Relaxed structures from a DFT study of interstitial H near the interface of HfO2 on Ga-terminated GaAs(001)

They can include metastable forms and reference structures, such as a clean host or a free molecule. Learned potentials proposed many of the starting structures, and made any amorphous part.

A periodic cell (As40Ga48H3Hf38O87, charge -1), relaxed in r2SCAN:
216
Lattice="11.3358 0 0 0 11.3358 0 0.2078 -0.655 27.7449" pbc="T T T"
Ga 5.949 2.48 -0.002
Ga 8.223 0.102 0.243
Ga 5.481 8.285 0.179
Ga 3.335 10.778 0.344
Ga 11.052 2.956 0.396
Ga 2.553 5.548 0.535
Ga 0.379 8.129 0.605
Ga 8.674 5.382 0.715
As 4.377 1.295 1.585
As 7.15 9.635 1.596
As 9.861 1.276 1.72
As 7.08 3.948 1.766
As 4.238 6.862 1.771
As 1.332 4.017 1.897
As 10.03 6.963 1.93
As 1.627 9.749 1.857
Ga 5.777 11.152 3.038
Ga 2.923 2.608 3.122
Ga 5.708 5.465 3.143
Ga 0.064 11.198 3.104
Ga 8.538 2.649 3.243
Ga 8.551 8.411 3.205
Ga 0.041 5.496 3.348
Ga 2.906 8.275 3.289
As 1.482 1.241 4.568
As 7.133 1.204 4.601
As 4.301 4.068 4.582
As 7.137 6.912 4.566
As 4.354 9.778 4.567
As 10.007 9.806 4.596
As 9.932 4.071 4.682
As 1.494 6.903 4.715
Ga 8.588 -0.141 6.038
Ga 0.086 2.663 6.023
Ga 5.745 2.671 6.002
Ga 0.068 8.379 6.048
Ga 5.746 8.355 5.997
Ga 2.905 11.163 6
Ga 2.935 5.487 6.069
Ga 8.53 5.526 6.052
As 4.327 1.264 7.408
As 1.498 4.075 7.443
As 9.97 6.956 7.434
As 7.158 9.77 7.425
As 10.007 1.276 7.47
As 7.14 4.098 7.48
As 4.345 6.952 7.461
As 1.493 9.783 7.479
Ga 5.753 -0.124 8.842
Ga 2.959 2.696 8.84
Ga 0.073 5.525 8.813
Ga 0.079 -0.127 8.916
Ga 8.601 2.7 8.904
Ga 5.756 5.556 8.91
Ga 2.923 8.367 8.902
Ga 8.562 8.374 8.853
As 1.57 1.312 10.27
As 7.165 1.27 10.3
As 4.336 4.115 10.296
As 10.021 4.165 10.298
As 1.484 6.892 10.253
As 7.176 7.002 10.321
As 4.365 9.822 10.295
As 9.923 9.798 10.286
Ga 0.211 2.786 11.649
Ga 11.345 8.314 11.589
Ga 2.978 -0.073 11.73
Ga 5.781 2.722 11.715
Ga 2.903 5.508 11.732
Ga 8.613 5.605 11.732
Ga 8.486 -0.179 11.807
Ga 5.786 8.459 11.763
As 10.095 1.351 12.919
As 1.493 9.704 12.876
As 4.338 7 13.037
As 7.187 4.209 13.146
As 4.405 1.367 13.209
As 9.964 7.025 13.192
As 1.538 4.112 13.252
As 7.073 9.793 13.384
Ga 11.176 10.9 14.106
Ga 8.619 2.632 14.307
Ga 2.812 8.318 14.393
Ga 5.608 5.542 14.492
Ga 0.311 5.852 14.481
Ga 6.049 0.343 14.75
Ga 3.296 3.019 14.66
Ga 8.729 8.52 14.771
O 7.653 1.243 14.978
O 9.819 9.996 15.002
O 1.649 7.021 15.07
O 4.311 4.443 15.296
H 3.413 9.312 15.405
O 0.593 -0.091 15.758
O 9.059 3.005 16.093
O 3.156 2.092 16.194
O 11.161 5.441 16.228
O 5.945 6.179 16.186
O 8.216 7.858 16.445
O 5.86 0.907 16.532
O 10.868 8.144 16.534
O 5.488 9.177 16.856
Hf 1.685 0.979 17.046
Hf 10.526 10.221 17.01
Hf 7.864 1.501 17.123
O 0.796 2.802 17.127
Hf 1.4 7.045 17.143
O 3.345 -0.159 17.153
Hf 4.236 5.309 17.248
O 3.463 7.318 17.179
O 8.81 -0.147 17.287
Hf 10.463 3.877 17.28
Hf 6.392 7.65 17.563
O 2.222 5.186 17.671
O 1.669 9.022 17.791
Hf 3.773 9.402 17.911
Hf 4.598 1.43 18.01
Hf 9.694 7.407 17.983
O 11.417 0.339 18.226
O 4.12 3.529 18.277
O 9.289 5.365 18.281
O 9.194 2.394 18.633
O 5.354 6.109 18.686
O 6.589 1.991 18.754
O 10.332 9.213 18.809
Hf 2.059 3.604 18.925
O 0.199 6.958 18.855
O 2.54 1.568 18.996
O 7.899 7.907 19.006
O 4.915 -0.201 19.14
O 11.341 3.943 19.178
O 5.023 8.481 19.352
Hf 0.905 8.919 19.713
Hf 10.61 1.185 19.875
O 2.727 10.036 20.006
O 2.492 7.298 20.084
Hf 9.697 4.768 20.166
O 8.867 0.5 20.482
Hf 7.734 2.191 20.476
Hf 4.467 6.783 20.486
O 2.375 4.519 20.683
O 0.276 10.741 20.71
O 7.786 4.249 20.836
Hf 4.965 10.002 20.798
O 9.367 6.602 21.029
Hf 7.979 8.087 20.994
O 0.809 1.871 21.084
O 9.834 2.852 21.056
O 5.013 4.866 21.134
Hf 2.257 0.363 21.15
H 6.528 0.781 21.154
O 6.376 6.906 21.235
O 6.798 9.697 21.474
O 11.202 5.146 21.563
Hf 1.526 6.33 21.591
O 0.478 8.139 21.577
O 9.291 9.485 21.692
O 3.325 2.089 21.976
O 4.331 8.383 21.986
O 4.128 -0.105 22.07
Hf 8.105 -0.261 22.342
Hf 6.664 5.161 22.277
Hf 11.362 3.216 22.449
Hf 3.67 3.979 22.378
O 3.303 6.162 22.481
O 7.946 1.821 22.672
Hf 11.117 9.882 22.667
O 1.675 10.748 22.849
O 5.851 3.352 22.989
Hf 10.07 6.405 23.075
O 7.965 6.71 23.121
O 9.985 0.166 23.229
O 1.737 3.961 23.269
O 9.967 4.372 23.565
O 0.721 6.502 23.603
Hf 4.242 1.139 23.679
Hf 4.171 7.565 23.831
O 10.169 8.383 23.771
O 5.519 5.847 23.987
O 0.204 2.145 24.096
O 7.644 10.4 24.172
Hf 7.217 2.557 24.379
O 3.847 3.299 24.399
O 4.299 10.486 24.594
O 5.972 0.994 24.668
O 2.466 8.34 24.681
O 5.871 8.29 24.655
O 2.605 1.128 24.802
O 7.613 4.562 24.835
O 11.478 10.261 24.876
Hf 2.238 10.361 24.959
Hf 7.29 6.764 25.091
Hf 10.452 0.797 25.169
Hf 1.823 3.036 25.175
O 3.337 6.044 25.24
O 9.505 6.395 25.227
O 9.027 2.272 25.352
Hf 6.158 10.225 25.421
Hf 1.439 6.56 25.482
Hf 9.713 4.362 25.589
O 0.516 4.649 25.661
Hf 4.828 4.636 25.697
Hf 9.902 8.802 25.664
O 7.977 8.408 26.14
O 5.978 3.037 26.361
O 0.485 1.757 26.481
O 9.583 10.676 26.517
O 5.947 6.231 26.647
O 11.427 7.895 26.581
O 3.202 3.903 26.769
O 2.313 10.525 26.865
O 6.939 0.197 27.106
H 8.352 5.359 27.094
O 4.955 9.194 27.203
O 10.093 3.638 27.547
O 1.794 6.299 27.582

A periodic cell (As40Ga48H3Hf38O87, charge -1), relaxed in r2SCAN:
216
Lattice="11.3358 0 0 0 11.3358 0 0.2078 -0.655 27.7449" pbc="T T T"
Ga 5.451 8.311 0.204
Ga 8.269 0.06 0.332
Ga 2.599 5.473 0.408
Ga 3.251 10.763 0.352
Ga 10.924 2.913 0.45
Ga 0.367 8.037 0.592
Ga 8.547 5.283 0.72
As 4.344 1.263 1.554
As 7.162 9.585 1.613
As 6.964 3.838 1.738
As 4.25 6.793 1.725
As 9.836 1.243 1.814
As 1.329 3.993 1.809
As 1.583 9.686 1.841
As 9.982 6.884 1.871
Ga 5.78 11.139 3.014
Ga 2.905 2.596 3.089
Ga 5.743 5.412 3.129
Ga 0.066 11.155 3.129
Ga 2.907 8.221 3.246
Ga 8.555 8.341 3.206
Ga 8.47 2.681 3.255
Ga 0.039 5.468 3.297
As 4.348 9.746 4.529
As 1.487 1.222 4.558
As 7.114 1.183 4.605
As 4.282 4.054 4.566
As 7.127 6.88 4.576
As 9.991 9.765 4.595
As 9.943 4.051 4.666
As 1.483 6.873 4.685
Ga 0.084 2.644 6.015
Ga 5.719 2.652 5.993
Ga 8.541 5.503 6.045
Ga 0.066 8.349 6.038
Ga 5.742 8.342 5.987
Ga 2.91 11.136 5.981
Ga 8.574 11.171 6.033
Ga 2.921 5.465 6.057
As 4.317 1.24 7.406
As 1.49 4.059 7.443
As 4.335 6.937 7.449
As 9.97 6.937 7.434
As 7.146 9.754 7.427
As 10 1.258 7.46
As 7.136 4.077 7.466
As 1.491 9.763 7.465
Ga 5.747 -0.136 8.846
Ga 2.955 2.68 8.835
Ga 0.07 5.511 8.819
Ga 8.559 8.359 8.847
Ga 0.078 -0.141 8.906
Ga 8.596 2.686 8.9
Ga 5.757 5.545 8.897
Ga 2.921 8.353 8.898
As 1.566 1.302 10.268
As 7.158 1.263 10.303
As 4.336 4.105 10.286
As 10.014 4.156 10.304
As 1.482 6.882 10.259
As 7.173 6.992 10.319
As 4.356 9.813 10.3
As 9.922 9.787 10.278
Ga 11.344 8.311 11.593
Ga 2.97 -0.076 11.737
Ga 5.779 2.725 11.72
Ga 0.214 2.782 11.65
Ga 2.91 5.495 11.731
Ga 8.612 5.606 11.741
Ga 8.487 -0.188 11.798
Ga 5.785 8.45 11.763
As 10.095 1.342 12.911
As 1.486 9.701 12.888
As 4.341 6.988 13.04
As 4.401 1.371 13.216
As 7.182 4.216 13.16
As 9.968 7.027 13.205
As 1.546 4.109 13.261
As 7.075 9.789 13.383
Ga 11.165 10.896 14.117
Ga 8.63 2.636 14.292
Ga 2.832 8.327 14.395
Ga 5.605 5.551 14.523
Ga 0.334 5.864 14.488
Ga 6.06 0.348 14.74
Ga 3.303 3.023 14.685
Ga 8.725 8.523 14.788
O 7.654 1.264 14.981
O 9.798 10.014 15.022
O 1.663 7.04 15.088
O 4.303 4.457 15.328
H 3.47 9.325 15.375
O 0.564 -0.06 15.771
O 9.085 3.013 16.078
O 3.182 2.084 16.221
O 11.179 5.453 16.227
O 5.934 6.201 16.221
O 5.86 0.918 16.52
O 8.214 7.881 16.47
O 10.875 8.174 16.553
O 5.488 9.2 16.917
Hf 10.487 10.271 17.029
Hf 1.665 0.983 17.062
Hf 7.85 1.544 17.123
O 0.842 2.842 17.095
O 3.319 -0.156 17.16
Hf 1.407 7.091 17.16
O 3.465 7.353 17.2
O 8.768 -0.116 17.315
Hf 10.475 3.88 17.265
Hf 4.218 5.353 17.272
Hf 6.388 7.67 17.606
O 2.201 5.224 17.7
O 1.668 9.066 17.793
Hf 4.581 1.457 17.967
Hf 9.706 7.43 17.994
Hf 3.777 9.44 17.996
O 11.375 0.406 18.24
O 4.096 3.553 18.284
O 9.385 5.385 18.261
O 9.173 2.444 18.637
O 6.553 2.068 18.712
O 5.319 6.126 18.735
O 10.325 9.256 18.812
Hf 2.062 3.611 18.908
O 0.22 7.003 18.903
O 2.511 1.585 19.025
O 7.918 7.878 19.028
O 4.908 -0.184 19.09
O 11.32 3.783 19.211
O 5.085 8.533 19.434
Hf 0.892 9.013 19.699
Hf 10.606 1.365 19.883
O 2.548 7.346 20.041
O 2.7 10.098 19.979
Hf 9.715 4.789 20.166
Hf 7.592 2.287 20.49
O 8.914 0.689 20.626
O 7.782 4.427 20.56
Hf 4.535 6.81 20.556
O 2.362 4.527 20.691
O 0.254 10.824 20.716
Hf 5.112 10.168 20.818
O 9.501 6.635 21.038
Hf 7.988 7.98 21.029
Hf 2.231 0.394 21.154
O 6.514 0.682 21.229
O 0.79 1.946 21.169
O 9.778 2.949 21.191
O 6.43 6.771 21.203
O 5.102 4.686 21.374
Hf 1.526 6.445 21.506
O 11.273 5.15 21.597
O 0.529 8.248 21.595
O 9.271 9.494 21.637
O 6.788 9.486 21.671
O 3.329 2.071 22.048
O 4.371 8.428 21.957
O 4.011 -0.179 22.079
Hf 8.009 -0.333 22.222
Hf 3.522 3.996 22.367
Hf 6.819 5.034 22.354
O 3.276 6.22 22.434
Hf 11.341 3.271 22.512
O 7.273 3.016 22.576
Hf 11.065 9.961 22.647
O 1.589 -0.472 22.898
Hf 10.11 6.431 23.085
O 8.019 6.756 23.054
O 9.822 0.195 23.231
H 6.019 1.461 23.296
O 1.8 3.856 23.525
O 9.9 4.446 23.587
O 0.747 6.506 23.596
Hf 4.261 1.043 23.698
Hf 4.164 7.704 23.794
O 10.158 8.419 23.761
O 5.546 6.033 23.892
O 4.722 3.393 24.047
O 7.371 -0.325 24.165
O 11.344 2.181 24.165
O 4.237 10.431 24.547
Hf 6.877 2.52 24.574
O 5.886 8.432 24.569
O 7.354 4.618 24.728
O 2.399 8.389 24.697
O 2.623 1.285 24.854
O 11.394 10.311 24.862
Hf 7.257 6.917 24.993
Hf 2.178 10.412 24.957
Hf 10.221 0.801 25.15
O 3.389 6.108 25.186
O 8.788 2.285 25.278
O 9.398 6.437 25.255
Hf 1.587 2.947 25.382
O 5.508 1.042 25.505
Hf 1.469 6.553 25.461
Hf 6.14 10.274 25.525
Hf 9.586 4.39 25.597
Hf 4.942 4.793 25.591
O 0.355 4.684 25.727
Hf 9.954 8.826 25.67
O 7.947 8.633 25.962
O 0.322 1.701 26.515
O 6.042 3.257 26.494
O 3.174 3.886 26.533
O 5.994 6.374 26.58
O 11.447 7.858 26.566
O 9.591 10.679 26.562
O 2.266 10.595 26.857
H 8.269 5.279 27.072
O 6.99 0.078 27.217
O 4.889 9.195 27.211
Ga 5.857 1.622 27.395
O 9.956 3.544 27.518
O 1.831 6.263 27.546

A periodic cell (As40Ga48H3Hf38O87, charge -1), relaxed in r2SCAN:
216
Lattice="11.3358 0 0 0 11.3358 0 0.2078 -0.655 27.7449" pbc="T T T"
Ga 5.448 8.345 0.321
Ga 3.333 10.831 0.317
Ga 10.9 3.01 0.448
Ga 5.944 2.919 0.553
Ga 2.468 5.552 0.55
Ga 0.426 8.228 0.646
Ga 8.675 5.665 0.801
As 7.203 9.732 1.549
As 9.739 1.206 1.613
As 4.407 1.324 1.639
As 4.179 6.864 1.812
As 1.282 4.024 1.911
As 1.657 9.866 1.888
As 7.198 4.271 2.08
As 10.138 7.078 2.057
Ga 0.022 0.028 3.065
Ga 2.921 2.652 3.148
Ga 5.837 11.144 3.054
Ga 8.642 2.653 3.239
Ga 8.522 8.509 3.22
Ga 5.678 5.649 3.329
Ga 2.899 8.339 3.309
Ga 0.091 5.541 3.415
As 1.491 1.287 4.599
As 7.155 1.264 4.6
As 4.29 4.119 4.629
As 4.369 9.821 4.595
As 10.027 9.89 4.591
As 9.962 4.111 4.723
As 7.164 7.035 4.681
As 1.521 6.965 4.767
Ga 2.91 -0.138 6.008
Ga 8.606 -0.082 6.032
Ga 0.112 2.712 6.05
Ga 5.755 2.703 6.005
Ga 0.054 8.442 6.044
Ga 2.944 5.537 6.112
Ga 8.535 5.555 6.079
Ga 5.755 8.445 6.064
As 4.336 1.296 7.418
As 9.981 6.995 7.444
As 10.021 1.317 7.484
As 1.51 4.118 7.477
As 7.141 4.123 7.498
As 4.361 6.995 7.493
As 1.495 9.815 7.491
As 7.182 9.848 7.459
Ga 2.97 2.723 8.843
Ga 0.074 5.56 8.82
Ga 8.567 8.407 8.847
Ga 0.081 -0.099 8.911
Ga 5.756 -0.082 8.853
Ga 8.605 2.724 8.902
Ga 5.759 5.581 8.917
Ga 2.917 8.39 8.904
As 1.576 1.332 10.265
As 7.168 1.3 10.305
As 4.332 4.145 10.308
As 10.026 4.185 10.298
As 1.494 6.905 10.267
As 7.184 7.027 10.315
As 4.365 9.838 10.29
As 9.939 9.812 10.286
Ga 0.218 2.802 11.634
Ga 11.355 8.32 11.582
Ga 2.971 -0.069 11.705
Ga 5.777 2.744 11.695
Ga 8.617 5.623 11.705
Ga 5.77 8.453 11.738
Ga 8.487 -0.172 11.769
Ga 2.891 5.514 11.752
As 10.104 1.345 12.88
As 1.511 9.698 12.875
As 7.188 4.227 13.114
As 4.346 6.996 13.057
As 4.385 1.378 13.17
As 9.972 7.021 13.175
As 1.514 4.111 13.279
As 7.063 9.795 13.333
Ga 11.168 10.887 14.059
Ga 8.631 2.649 14.225
Ga 2.799 8.293 14.393
Ga 5.598 5.493 14.479
Ga 0.279 5.85 14.512
Ga 6.027 0.325 14.649
Ga 3.276 2.988 14.645
Ga 8.696 8.511 14.683
O 7.612 1.278 14.881
O 9.812 9.968 14.948
O 1.674 6.962 15.086
O 4.312 4.389 15.305
H 3.357 9.258 15.467
O 0.57 -0.111 15.727
O 9.076 2.985 16.022
O 3.153 2.045 16.188
O 5.977 6.064 16.197
O 11.112 5.474 16.287
O 8.234 7.797 16.356
O 5.848 0.826 16.451
O 10.943 8.143 16.475
O 5.523 9.098 16.794
Hf 10.493 10.193 16.946
Hf 1.666 0.933 17.018
Hf 7.85 1.46 16.976
O 3.321 -0.219 17.127
O 0.789 2.772 17.124
Hf 1.455 6.994 17.147
O 8.769 -0.189 17.193
O 3.524 7.232 17.167
Hf 10.438 3.827 17.279
Hf 4.256 5.22 17.261
Hf 6.406 7.558 17.501
O 2.233 5.123 17.67
Hf 9.753 7.325 17.84
O 1.729 8.954 17.789
Hf 3.82 9.329 17.836
Hf 4.573 1.361 17.924
O 11.396 0.282 18.187
O 4.109 3.447 18.287
O 9.288 5.321 18.291
O 9.217 2.355 18.523
O 6.578 1.968 18.596
O 5.382 6.001 18.721
O 10.317 9.154 18.735
Hf 2.036 3.543 18.916
O 0.215 6.932 18.857
O 7.95 7.807 18.875
O 2.507 1.507 18.976
O 4.924 -0.24 19.095
O 11.311 3.872 19.192
O 5.036 8.39 19.307
Hf 0.89 8.937 19.663
Hf 10.648 1.185 19.836
O 2.723 10.02 20.022
O 2.567 7.261 20.064
Hf 7.752 2.218 20.207
Hf 9.692 4.785 20.187
O 8.891 0.504 20.38
Hf 4.539 6.696 20.512
O 7.764 4.215 20.741
O 2.362 4.504 20.659
Hf 4.874 9.921 20.744
O 0.261 10.759 20.669
Hf 7.975 8.133 20.804
Hf 2.288 0.38 21.145
O 0.831 1.896 21.064
O 9.787 2.832 21.067
O 9.261 6.575 21.14
O 6.815 9.791 21.16
O 5.101 4.737 21.331
O 6.467 6.897 21.286
O 11.212 5.168 21.538
Hf 1.516 6.374 21.544
O 0.496 8.181 21.534
O 9.289 9.446 21.61
O 6.91 1.35 21.795
O 4.183 -0.117 22.03
O 3.393 2.07 21.963
O 4.388 8.323 21.975
Hf 8.094 -0.304 22.23
Hf 11.347 3.217 22.439
Hf 3.535 3.978 22.365
Hf 6.802 5.122 22.355
O 3.304 6.148 22.433
Hf 11.096 9.906 22.63
H 6.895 2.495 22.81
O 1.667 10.758 22.804
Hf 10.07 6.411 23.126
O 9.889 0.196 23.17
O 1.722 3.967 23.3
O 6.869 3.288 23.425
O 7.983 6.448 23.378
O 9.967 4.359 23.535
O 0.738 6.533 23.567
Hf 4.359 1.093 23.695
Hf 4.146 7.492 23.823
O 10.135 8.414 23.755
O 7.451 10.312 23.943
O 0.29 2.087 24.018
O 5.57 5.633 24.038
O 4.06 3.287 24.288
O 4.314 10.439 24.507
O 5.859 8.079 24.647
O 2.478 8.349 24.636
O 6.005 1.032 24.831
O 2.689 1.132 24.771
O 11.502 10.283 24.795
Hf 2.267 10.362 24.915
Hf 10.514 0.805 25.154
O 9.158 2.287 25.233
Hf 1.851 3.003 25.196
O 3.257 6.061 25.173
O 9.686 6.36 25.297
Hf 7.357 6.615 25.328
Hf 6.126 9.963 25.319
Hf 7.172 2.54 25.49
Hf 1.361 6.604 25.495
Hf 9.865 4.327 25.584
O 7.78 4.544 25.585
O 0.594 4.664 25.634
Hf 9.922 8.866 25.665
Hf 4.706 4.755 25.759
O 8.011 8.389 26.043
O 9.509 -0.569 26.339
O 0.431 1.899 26.476
O 11.465 8.014 26.604
O 5.683 3.266 26.749
O 3.039 3.921 26.705
O 5.796 6.295 26.701
O 2.32 10.579 26.808
O 4.866 9.154 27.17
Ga 7.786 -0.37 27.304
O 7.562 1.555 27.288
O 9.995 3.804 27.588
H 8.206 6.026 27.552
O 1.777 6.343 27.569

A periodic cell (As40Ga48H3Hf38O87, charge +1), relaxed in HSE06:
216
Lattice="11.3358 0 0 0 11.3358 0 0.2078 -0.655 27.7449" pbc="T T T"
Ga 5.556 8.239 0.203
Ga 8.377 0.298 0.265
Ga 3.396 10.811 0.25
Ga 11.15 3.01 0.353
Ga 5.934 2.666 0.491
Ga 2.614 5.499 0.461
Ga 0.482 8.088 0.538
Ga 8.773 5.519 0.748
As 7.219 9.737 1.527
As 4.382 1.24 1.681
As 10.003 1.352 1.745
As 4.277 6.844 1.752
As 1.702 9.771 1.761
As 1.409 4.036 1.891
As 7.222 4.126 1.946
As 10.167 7.023 1.978
Ga 5.846 11.141 3.089
Ga 0.167 11.222 3.092
Ga 2.963 2.637 3.177
Ga 5.764 5.574 3.24
Ga 2.964 8.313 3.248
Ga 8.631 8.505 3.164
Ga 8.645 2.688 3.299
Ga 0.139 5.528 3.374
As 7.193 1.24 4.603
As 1.531 1.266 4.594
As 4.351 4.112 4.601
As 7.212 7.028 4.577
As 4.396 9.789 4.576
As 10.075 9.866 4.585
As 10.017 4.121 4.712
As 1.57 6.957 4.714
Ga 8.642 -0.1 6.044
Ga 5.792 2.703 6.011
Ga 8.576 5.582 6.048
Ga 0.112 8.416 6.04
Ga 5.792 8.402 6.027
Ga 2.955 11.187 6.014
Ga 0.134 2.692 6.053
Ga 2.98 5.529 6.086
As 4.364 1.3 7.413
As 10.007 7.003 7.432
As 7.193 9.825 7.432
As 10.04 1.316 7.481
As 1.536 4.119 7.454
As 7.172 4.148 7.468
As 4.385 6.987 7.468
As 1.526 9.815 7.478
Ga 2.983 2.728 8.845
Ga 0.089 5.558 8.815
Ga 8.582 8.41 8.846
Ga 0.107 -0.097 8.913
Ga 5.774 -0.093 8.851
Ga 8.615 2.74 8.893
Ga 5.767 5.577 8.913
Ga 2.949 8.393 8.898
As 1.505 6.923 10.249
As 1.584 1.343 10.27
As 7.175 1.313 10.289
As 4.338 4.148 10.312
As 10.024 4.197 10.293
As 7.171 7.043 10.304
As 9.938 9.84 10.271
As 4.366 9.855 10.298
Ga 0.2 2.803 11.636
Ga 11.368 8.359 11.554
Ga 2.977 -0.044 11.737
Ga 5.771 2.731 11.707
Ga 2.881 5.527 11.748
Ga 8.584 5.632 11.695
Ga 8.497 -0.136 11.776
Ga 5.778 8.482 11.753
As 10.091 1.373 12.924
As 1.462 9.763 12.89
As 4.316 7.03 13.05
As 7.169 4.219 13.116
As 9.959 7.063 13.108
As 4.399 1.38 13.228
As 1.502 4.103 13.267
As 7.068 9.854 13.337
Ga 11.167 10.957 14.173
Ga 8.603 2.658 14.285
Ga 5.511 5.449 14.431
Ga 0.22 5.847 14.432
Ga 2.743 8.328 14.373
Ga 8.757 8.586 14.622
Ga 3.223 2.961 14.697
Ga 6.041 0.35 14.773
O 7.607 1.313 15.011
O 1.566 7.011 14.987
O 9.757 10.09 15.044
O 4.204 4.416 15.319
H 3.231 9.353 15.456
O 0.55 -0.074 15.857
O 9.069 3.034 16.063
O 5.888 6.074 16.124
O 3.133 1.984 16.229
O 11.042 5.527 16.238
O 8.191 7.764 16.203
O 10.812 8.181 16.442
O 5.867 0.843 16.586
O 5.388 9.125 16.752
Hf 1.291 7.015 17.036
O 3.329 7.293 17.016
Hf 10.448 10.23 17.048
Hf 7.85 1.584 17.109
Hf 1.643 0.931 17.204
O 0.817 2.779 17.187
Hf 4.162 5.35 17.236
Hf 10.466 3.849 17.293
Hf 6.413 7.619 17.28
O 3.396 -0.158 17.444
O 8.784 -0.07 17.43
O 2.152 5.198 17.666
Hf 9.648 7.237 17.744
O 1.52 8.99 17.715
Hf 3.631 9.252 17.766
Hf 4.556 1.582 17.945
O 4.069 3.604 18.274
O 9.197 5.255 18.273
O 11.367 0.284 18.378
O 6.561 2.303 18.57
O 9.359 2.433 18.558
O 5.234 6.412 18.599
O 7.863 7.742 18.733
O 11.445 6.943 18.765
O 10.116 9.072 18.768
O 2.518 1.641 19.042
Hf 1.971 3.629 18.951
O 11.302 4.034 19.198
O 4.835 8.877 19.369
Hf 0.714 8.838 19.621
O 5.133 0.623 19.672
O 2.518 10.042 19.847
Hf 10.189 1.183 19.94
O 2.418 7.329 20.027
Hf 9.481 4.492 20.152
Hf 4.429 7.089 20.448
Hf 6.535 1.954 20.59
Hf 8.009 8.209 20.636
O 8.284 0.828 20.662
O 11.3 10.607 20.729
O 2.309 4.47 20.778
O 7.524 3.851 20.858
Hf 4.903 10.309 20.902
Hf 1.876 0.176 20.971
O 0.695 1.811 20.965
O 5.013 5.164 21.001
O 6.848 9.761 21.005
O 8.84 6.254 21.15
O 9.869 2.79 21.19
O 6.409 7.195 21.238
O 11.045 5.155 21.487
Hf 1.436 6.299 21.493
O 0.248 8.001 21.468
O 9.163 9.421 21.718
O 3.613 0.279 21.926
O 4.988 2.669 21.896
O 4.323 8.606 21.945
Hf 6.8 5.392 21.966
O 6.048 0.373 22.136
Hf 7.975 -0.366 22.434
Hf 11.498 3.224 22.36
Hf 3.865 4.282 22.445
O 3.274 6.361 22.38
Hf 10.985 9.717 22.666
O 1.532 10.457 22.716
H 8.38 2.451 23.134
Hf 9.987 6.229 23.083
O 2.005 3.7 23.196
O 9.887 0.067 23.266
Hf 4.601 1.227 23.432
O 7.648 1.881 23.406
O 7.926 6.289 23.441
O 9.991 4.176 23.501
O 0.701 6.324 23.506
O 5.516 5.115 23.619
Hf 4.094 7.716 23.776
O 10.09 8.21 23.797
O 0.273 2.064 24.007
O 7.588 10.099 24.17
O 4.138 3.107 24.318
O 4.318 9.866 24.274
O 2.795 0.976 24.47
O 2.336 8.222 24.625
O 5.898 7.841 24.661
Hf 2.309 10.298 24.727
O 11.52 10.132 24.848
O 5.829 0.659 24.969
O 3.427 5.972 25.029
Hf 10.645 0.665 25.134
Hf 2.002 2.811 25.098
O 9.668 6.1 25.282
Hf 6.035 9.788 25.289
O 7.773 4.177 25.408
Hf 1.476 6.418 25.391
Hf 7.526 6.401 25.391
Hf 7.275 2.096 25.495
Hf 9.943 4.094 25.522
O 0.699 4.465 25.522
O 9.282 2.044 25.604
Hf 4.842 4.565 25.647
Hf 9.938 8.732 25.69
O 8.079 8.166 26.195
O 0.651 1.72 26.453
O 11.462 7.783 26.525
O 9.601 10.613 26.474
O 3.192 3.854 26.638
O 5.887 6.096 26.646
O 2.558 10.541 26.618
O 5.801 2.987 26.664
O 5.094 9.189 27.159
O 7.371 0.894 27.275
H 8.257 5.773 27.414
O 1.875 6.244 27.474
O 10.175 3.74 27.57
